Calculated properties

Q: What does r²SCAN+rVV10 give for perovskite BaTiO3 with 1 Zn and 2 Ta both substituting for Ti per 8 formula units (lowest-energy configuration found, zero stress, space group Cm, pseudocubic axes with a ≤ b ≤ c) (remark: not checked against measurements; includes local shifts around the defects)?
A: The mean polar displacement of Ti along a is 0.060 Å, the mean polar displacement of Ti along b is 0.106 Å and the mean polar displacement of Ti along c is 0.106 Å.

Task: estimate the DFT-PBEsol result for perovskite SrTiO3 with 4 Ba for Sr and 4 Hf for Ti in 8 formula units (one quasi-random cell, stress-free, space group Cc, pseudocubic axes a ≤ b ≤ c) (remark: not checked against measurements; omits the quantum motion that keeps real SrTiO3 non-polar; includes local shifts around the defects).
Answer: mean polar displacement of Ti along a 0.069 Å, mean polar displacement of Ti along b 0.097 Å, mean polar displacement of Ti along c 0.097 Å and ionic polarization from formal charges 13.2 μC/cm²

Task: estimate the DFT-PBEsol result for (In, P) co-doped anatase TiO2 (1 In_Ti + 1 P_Ti in 16 f.u.) (most stable configuration found, fully relaxed, Pm symmetry, ideal anatase axes, a ≤ b) (remark: not checked against measurements; includes local shifts around the defects).
Answer: mean polar displacement of Ti along a 0.000 Å, mean polar displacement of Ti along b 0.012 Å and mean polar displacement of Ti along c 0.007 Å

Q: What does DFT-PBEsol give for a coherent, periodic (001) multilayer of perovskite-phase CaTiO3 and CaHfO3 (alternating 1 and 1 cation layers, zero stress, space group P21, pseudocubic axes with a ≤ b) (remark: not checked against measurements)?
A: The mean polar displacement of Ti along a is 0.096 Å, the mean polar displacement of Ti along b is 0.000 Å and the mean polar displacement of Ti along c is 0.000 Å.

Task: estimate the DFT-PBEsol result for perovskite SrTiO3 with 6 Ca for Sr and 6 Hf for Ti in 8 formula units (one quasi-random cell, stress-free, space group P1, pseudocubic axes a ≤ b ≤ c) (remark: not checked against measurements; the perovskite cell's tilts and polarity may come from its cation order; omits the quantum motion that keeps real SrTiO3 non-polar; includes local shifts around the defects).
Answer: mean polar displacement of Ti along a 0.041 Å, mean polar displacement of Ti along b 0.032 Å and mean polar displacement of Ti along c 0.130 Å

Q: What does DFT-PBEsol give for rutile TiO2 with 1 Gd for Ti and 1 interstitial H in 16 formula units (lowest arrangement found, stress-free, space group P1, the ideal rutile cell's axes a ≤ b) (remark: not checked against measurements; the rutile cell can't hold a distortion that may lower it; undoped rutile TiO2 comes out much too soft; includes local shifts around the defects)?
A: The mean polar displacement of Ti along a is 0.013 Å, the mean polar displacement of Ti along b is 0.027 Å and the mean polar displacement of Ti along c is 0.043 Å.